First-principles data

At the r2SCAN level, an In atom (bonded to 6 O at 2.09 to 2.37 Å) in amorphous In-Ga-O with In:Ga = 3:1 (defect-free, melt-quenched sample 6) (remark: such values missed their lab check, which had only other elements; a learned potential made the glass) shows a QCC C_Q for In-115 of 112 MHz and a ηQ of 0.40.

At the r2SCAN level, a Si dangling bond (backed by three O) with added O near the interface of SiO2 on Si0.75Ge0.25(001) strained to Si (a-SiO2 side of interface 2, d = 3.6 Å) (remark: one site in one model; the site was built around H, so may be tight; a lower structure may be missing; the passivant also bonds to other atoms; not checked against measurements) shows a passivation energy referenced to molecular O2 (negative = exothermic, EF at mid-gap of Si0.75Ge0.25) of -3.43 eV and a passivation reaction energy (negative if exothermic) from H2O, releasing H2 (Fermi level at mid-gap of Si0.75Ge0.25) of -0.95 eV.

According to r2SCAN, an O atom (bonded to 2 Ga and 1 Zn; 2.70 Å from the defect) at an O vacancy with one H 4.1 Å away (charge -1; as H on metal; the missing O was bonded to 2 Ga and 1 Zn; the metals nearest to the vacant site are Zn at 1.3 Å, Ga at 1.4 Å, Ga at 2.5 Å, Ga at 3.3 Å and Ga at 3.7 Å) in amorphous Ga-Zn-O with Ga:Zn = 2:1 (remark: not checked against measurements; a learned potential made the glass; metals trap two of the electrons; includes a lasting rearrangement of the glass; without the cell's charged background, about 0.2 eV higher per unit of positive charge; with the core hole its sign may differ) has a ΔEB(O 1s, initial state) with respect to the pristine-film O average of 0.00 eV and an initial-state O 1s core-level shift (CLS) from the same atom's binding energy in the pristine structure of -0.33 eV.

According to HISS, Tc_Al in aluminum nitride (total magnetic moment 5 μB for q = -1 and 4 μB for q = -2) (remark: this method missed its lab check) has a transition level ε(-2/-1) measured from the VBM of 5.80 eV and a transition level ε(-2/-1) measured down from the CBM of 0.82 eV.